First-principles data

At the HSE level, the MgH2OCl2 (100) surface (space group Pnma) (8.8 Å thick layer) shows an extent of the slab's atomic coordinates along the surface normal of 8.680 Å and a min. internuclear distance of 0.959 Å.